DFT results

Within r2SCAN+rVV10, BiCa2TlTe4 (Cmmm) is found to have a calculated Eg (direct) of 0.93 eV.

Within r²SCAN, KNa3(SO4)2 (P-3) is found to have a theoretical density of 2.75 g/cc, a formation energy with respect to competing phases of 4 meV atom⁻¹ and an E_coh per atom of 4.32 eV atom⁻¹.

Within r²SCAN, NbGeSb (P4/nmm) is found to have a ρph(300 K) along the best-conducting direction (r2SCAN) of 33.31 μΩ·cm, a r2SCAN electrical resistivity anisotropy ratio (max/min) of 1.64, an electrical resistivity due to phonon scattering at 77 K, calculated with Ziman's formula and the r2SCAN functional of 5.14 μΩ·cm, a temperature coefficient of the phonon-limited resistivity at room temperature in r2SCAN of 0.372 % per K, an electron transport lifetime τtr at room temperature (Drude model, r2SCAN) of 27.0 fs and an intraband plasma energy at the r2SCAN level of 2.18 eV.

Within HSE, CuHgSI (Pna21) is found to have a calculated Eg (direct) of 1.75 eV, a theoretical density of 6.49 g/cc and a formation energy with respect to competing phases of -19 meV atom⁻¹. In the lab, CuHgSI (orthorhombic, low-temperature) shows a density of 6.71 g/cm³.

PdZr4Sb (I422) was studied in r²SCAN, where its mean atomic volume equals 22 Å³/atom.

Pb2CdTb2Li (P3m1) was studied in r²SCAN, where its theoretical density equals 9.38 g/cc, its formation energy with respect to competing phases equals 43 meV atom⁻¹ and its density of states at the Fermi level equals 0.41 per eV per atom.

SnZrO3 (R3m) was studied in HSE06, on the structure from r2SCAN, of the electrons alone, at long wavelengths, where its birefringence at the HSE06 level equals 0.090 and its refractive index n (HSE06) equals 2.240.

Within r²SCAN, FeScGe (P-62m) is found to have a formation energy per atom of -0.6 eV atom⁻¹.